r2SCAN-D4//rev-vdW-DF2 gives Ta2Br10 in solid form (molecular crystal, space group C2/m, 3 formula units per primitive cell) (remark: the same calculation in rev-vdW-DF2 missed its lab check on differences between like compounds; melting and decomposition are ignored) a log10 of the 25 °C saturation vapor pressure in Pa of 1.7, a log10 of the 75 °C saturation vapor pressure in Pa of 3.7, a log10 of the 125 °C saturation vapor pressure in Pa of 5.1, a log10 of the 175 °C saturation vapor pressure in Pa of 6.2 and a sublimation temperature at 1 Torr vapor pressure of 307 K.
r2SCAN+rVV10 predicts that the reaction Si-C + HF → Si-F + H-C of one molecule with one Si-C bond in amorphous silicon oxycarbide with 9% C and no H (modelled as Si42C10O64) (at one 2.05 Å bond picked for a low transition state, with the attacked Si bonded to 2 O and 2 C, and the leaving C to 4 Si at angles of 100°, 101° and 113° to the bond) (remark: not checked against measurements; the glass is a bond-switching model) has a reactant complex energy with respect to the isolated molecule and the empty glass of -0.42 eV.